DFT results

We ran HSE06 on Fe_Zr in baddeleyite (zirconium(IV) oxide) (q = +2, S = 3, approximate C1 symmetry) and found that its combined contribution of all iron atoms to the net spin magnetisation is 3.62 electrons, its combined contribution of all oxygen atoms to the net spin magnetisation is 2.42 electrons and its combined contribution of all zirconium atoms to the net spin magnetisation is -0.04 electrons. When trichloro(cyclopentadienyl)hafnium adsorbed on methylated amorphous SiO2 (a model of SiOCH), with 2.8 Si-CH3 and 1.4 OH per nm² (1.45 nm² cell) is calculated with transition-state theory on optB88-vdW//r2SCAN+rVV10 (remark: not checked against measurements; one patch of a glass that a learned potential made; the slab may have a lower form), the molecular desorption activation energy from the local Arrhenius slope at 250 °C is 0.76 eV, the 150 °C rate constant for desorption as the intact molecule, as log10(k/s⁻¹) is 9.5, the 250 °C rate constant for desorption as the intact molecule, as log10(k/s⁻¹) is 11.3 and the 350 °C rate constant for desorption as the intact molecule, as log10(k/s⁻¹) is 12.5. When SiH adsorbed on Mo(110) with an Br precoverage of 6.2 nm⁻² (lateral cell area: 1.12 nm²) is calculated with r2SCAN+rVV10//rev-vdW-DF2 (remark: the same calculation in rev-vdW-DF2 missed its lab check on clean surfaces), the ΔE_form (ref. SiH₄(g) and H₂(g)) is -1.12 eV and the adsorption energy relative to that on the clean surface (positive = destabilized) is 0.50 eV. When the gas-phase reaction TeMe(SiMe3) → TeMe + SiMe3 is calculated with r2SCAN-D4//PBE0-D3(BJ) (remark: spin-orbit coupling is treated only roughly), the bond dissociation enthalpy at 298 K is 260.2 kJ/mol. When a vacuum-separated Hf₀.₅Zr₀.₅O₂ (112) slab containing 8 cation planes and constructed from the tetragonal structure (space group P42/nmc) (indices for lattice parameters 3.6, 3.6 and 5.2 Å, cation planes alternately Hf and Zr, 1×2 slab, pristine surfaces) is calculated with PBEsol on r2SCAN+rVV10 geometries (remark: not checked against measurements; the film left that phase as it relaxed, and what it became depends on the search), the slab energy in excess of the bulk crystal divided by the total area of both surfaces is 1.416 J/m^2, the relative energy ΔE referenced to monoclinic P21/c bulk is 511.6 meV per cation and the magnitude of the vacuum-level step across the film is 0.00 eV. We ran r2SCAN+rVV10 on a 4-layer stack of H-MoTe2 in AbA BcB AbA BcB stacking (site order: bottom to top, uppercase = anion) (remark: not checked against measurements) and found that its interlayer binding energy per interface is 21.57 meV/Å^2, its ΔV (top vacuum − bottom vacuum) is -51.6 mV and its 2D polarization Pz (+z upward, normal to the layers) is -0.457 pC/m. We ran rev-vdW-DF2 with HSE06 band edges on Cl_Sb in zinc-blende indium monoantimonide [F4̄3m] (atoms exchanged with reservoirs of the pure elements) (remark: an unsure finite-size correction; not checked against measurements) and found that its defect formation energy E^f for a mid-gap Fermi level is -0.65 eV and its defect charge state q (EF at midgap) is 2 e. We ran r2SCAN+rVV10 on a single Co adatom on a MoSe₂ monolayer (unreacted with the surface) (remark: this method missed its lab check) and found that its adatom binding energy Eb, free-atom reference (positive = bound) is 1.99 eV. We ran r2SCAN+rVV10 on Al_5 on clean Ge(100)-p(2×2) with buckled dimers (lowest-energy structure found, unreacted with the surface) (remark: this method missed its lab check; a much lower form may have been missed; rests on an intact structure that is metastable against reacting with the surface; the flat form isn't level) and found that its Eb = [n E_adatom/slab − E_cluster/slab − (n − 1) E_slab]/n is 0.55 eV, its energy per atom relative to the bulk metal is 0.18 eV, its per-atom atomisation energy of the adsorbed cluster into gas-phase atoms, leaving the clean slab is 3.56 eV and its dissociation energy into adsorbed 3-atom and 2-atom clusters is -0.25 eV. When an extra Mo atom in borosilicate glass with four B to 15 Si (charge +3, Fermi level at mid-gap, mean over cells' lowest sites) is calculated with DD-PBE0 on r2SCAN geometries (remark: not checked against measurements; the glass is a bond-switching model), the incorporation energy relative to an isolated Mo atom is 1.85 eV. When Mn_Si in beta-trisilicon tetranitride (total spin moment of 2 μB in the +1 charge state and 3 μB in the 0 charge state) is calculated with DD-r2SCAN, the configuration-coordinate difference ΔQ between the q = +1 and q = 0 equilibrium geometries is 1.12 amu^½ Å and the maximum ionic displacement between the +1 and 0 charge states is 0.11 angstrom. When gaseous SbMe2(NiPr2) is calculated with PBE0-D3(BJ), the molecular dipole moment is 0.61 D, the highest occupied molecular orbital eigenvalue, ε_HOMO is -5.74 eV, the calculated frontier orbital energy gap is 5.52 eV, the ZPE is 700.5 kJ/mol, the S° at T = 298 K is 518 J/(mol K) and the calculated harmonic wavenumber of the strongest IR absorption band is 1232 1/cm. When an O atom (bonded to 1 In, 2 Ga and 1 Zn at 1.92 to 2.23 Å) in InGaZnO₄ quenched into the amorphous state at 270 K ps⁻¹ (quenched sample no. 1, free of defects) is calculated with r2SCAN with semicore states (remark: such values missed their lab check; a learned potential made the glass), the nuclear quadrupole coupling constant C_Q of ¹⁷O is -2.47 MHz. We ran r2SCAN+rVV10 on (Ca, Zr)-codoped w-Al₀.₇₅Sc₀.₂₅N with Ca on 4.17% and Zr on 4.17% of cation sites (zero stress, one Al₃₂Sc₁₂Zr₂Ca₂N₄₈ special quasirandom structure (SQS)) and found that its effective coordination of Al atoms is 4.0, its average bond length lav of Al is 1.907 angstrom, its effective coordination of Zr atoms is 4.1, its average bond length lav of Zr is 2.064 angstrom, its effective coordination of Sc atoms is 4.0 and its average bond length lav of Sc is 2.083 angstrom. When an isolated pair of neutral Be and Pb atoms (lowest electronic state found, relative to the separate atoms) is calculated with scalar-relativistic r2SCAN (remark: not checked against measurements; lacks spin-orbit coupling, which matters here), the two-body interaction energy at 0.8 Å separation is 125.5 eV, the two-body interaction energy at 0.9 Å separation is 79.79 eV, the two-body interaction energy at 1 Å separation is 52.00 eV, the two-body interaction energy at 1.1 Å separation is 34.57 eV, the two-body interaction energy at 1.2 Å separation is 23.28 eV and the two-body interaction energy at 1.3 Å separation is 15.75 eV. When the reaction Mg(CH3)* + Cl* → Mg vacancy + MgCl(CH3)(g) at a top Mg atom (originally bonded to 5 Cl) on MgCl₂(101̄4) surface (A = 1.56 nm² per surface cell) is calculated with RPBE//r2SCAN+rVV10 (remark: not checked against measurements), the etch product desorption energy is 1.38 eV.